DFT results

At the r2SCAN meta-GGA level, Zn5Bi [P6/mmm, hexagonal] shows a plasma frequency of 8.11 eV, a rms Fermi velocity of 11.9 ×10⁵ m/s, a resistivity times mean free path of 9.44 ×10⁻¹⁶ Ω m², a lowest plasma frequency of 7.39 eV, a highest plasma frequency of 8.45 eV and a resistivity times mean free path along best axis of 8.73 ×10⁻¹⁶ Ω m². At the r2SCAN meta-GGA level, ordered Hf0.2Ti0.8Mn [P4/mmm, tetragonal] shows a plasma frequency of 4.25 eV, a rms Fermi velocity of 3.32 ×10⁵ m/s, a resistivity times mean free path of 9.55 ×10⁻¹⁶ Ω m², a lowest plasma frequency of 2.25 eV, a highest plasma frequency of 4.95 eV and a resistivity times mean free path along best axis of 7.03 ×10⁻¹⁶ Ω m². At the r2SCAN meta-GGA level, ZrPd4As2 [P42/mnm, tetragonal] shows a plasma frequency of 3.70 eV, a rms Fermi velocity of 3.25 ×10⁵ m/s, a resistivity times mean free path of 13.8 ×10⁻¹⁶ Ω m², a lowest plasma frequency of 3.42 eV, a highest plasma frequency of 4.19 eV and a resistivity times mean free path along best axis of 10.1 ×10⁻¹⁶ Ω m². According to r2SCAN meta-GGA, La2RhGa [P21/m] has a plasma frequency of 2.93 eV, a rms Fermi velocity of 3.37 ×10⁵ m/s, a resistivity times mean free path of 21.0 ×10⁻¹⁶ Ω m², a lowest plasma frequency of 2.62 eV, a highest plasma frequency of 3.31 eV and a resistivity times mean free path along best axis of 17.0 ×10⁻¹⁶ Ω m². According to r2SCAN meta-GGA, SrMgZn2Ga [Imm2, orthorhombic] has a plasma frequency of 5.45 eV, a rms Fermi velocity of 6.90 ×10⁵ m/s, a resistivity times mean free path of 12.2 ×10⁻¹⁶ Ω m², a lowest plasma frequency of 5.02 eV, a highest plasma frequency of 6.03 eV and a resistivity times mean free path along best axis of 11.7 ×10⁻¹⁶ Ω m². At the r2SCAN meta-GGA level, Y3Pt2Al9 [Immm, orthorhombic] shows a plasma frequency of 3.75 eV, a rms Fermi velocity of 5.53 ×10⁵ m/s, a resistivity times mean free path of 20.5 ×10⁻¹⁶ Ω m², a lowest plasma frequency of 2.68 eV, a highest plasma frequency of 4.27 eV and a resistivity times mean free path along best axis of 15.9 ×10⁻¹⁶ Ω m². At the r2SCAN meta-GGA level, Pt2NiAl [P4/mmm] shows a plasma frequency of 4.37 eV, a rms Fermi velocity of 4.89 ×10⁵ m/s, a resistivity times mean free path of 13.6 ×10⁻¹⁶ Ω m², a lowest plasma frequency of 4.15 eV, a highest plasma frequency of 4.78 eV and a resistivity times mean free path along best axis of 12.4 ×10⁻¹⁶ Ω m². At the r2SCAN meta-GGA level, SrPd12Si6 [R-3m, rhombohedral] shows a plasma frequency of 3.15 eV, a rms Fermi velocity of 3.80 ×10⁵ m/s, a resistivity times mean free path of 20.5 ×10⁻¹⁶ Ω m², a lowest plasma frequency of 3.09 eV, a highest plasma frequency of 3.27 eV and a resistivity times mean free path along best axis of 19.0 ×10⁻¹⁶ Ω m². At the r2SCAN meta-GGA level, Sr3Mg2Ag4 [C2/m] shows a plasma frequency of 4.28 eV, a rms Fermi velocity of 6.04 ×10⁵ m/s, a resistivity times mean free path of 17.5 ×10⁻¹⁶ Ω m², a lowest plasma frequency of 3.05 eV, a highest plasma frequency of 5.03 eV and a resistivity times mean free path along best axis of 13.3 ×10⁻¹⁶ Ω m². At the r2SCAN meta-GGA level, InGa2Al [Pmmm] shows a plasma frequency of 9.59 eV, a rms Fermi velocity of 13.3 ×10⁵ m/s, a resistivity times mean free path of 7.57 ×10⁻¹⁶ Ω m², a lowest plasma frequency of 9.34 eV, a highest plasma frequency of 10.06 eV and a resistivity times mean free path along best axis of 6.89 ×10⁻¹⁶ Ω m². At the r2SCAN meta-GGA level, Li3CeU2S6 [C2/m, monoclinic] shows a plasma frequency of 0.97 eV, a rms Fermi velocity of 2.48 ×10⁵ m/s, a resistivity times mean free path of 144 ×10⁻¹⁶ Ω m², a lowest plasma frequency of 0.55 eV, a highest plasma frequency of 1.21 eV and a resistivity times mean free path along best axis of 88.4 ×10⁻¹⁶ Ω m². According to r2SCAN meta-GGA, La2NiPdAs2 [P-6m2] has a plasma frequency of 1.93 eV, a rms Fermi velocity of 3.81 ×10⁵ m/s, a resistivity times mean free path of 54.7 ×10⁻¹⁶ Ω m², a lowest plasma frequency of 0.91 eV, a highest plasma frequency of 2.27 eV and a resistivity times mean free path along best axis of 41.4 ×10⁻¹⁶ Ω m².